{"compound": "Cu", "space_group": "Fm-3m", "system": "substitutional Mn-Ti pair (both on Cu sites), separated by 3.56 Å, their lattice sites by 3.57 Å, 4 host atoms adjacent to both, 108-site supercell", "method": "r2SCAN", "minimum Ti-Cu distance [angstrom]": 2.57, "distance of the titanium atom from its nominal lattice position [angstrom]": 0.01}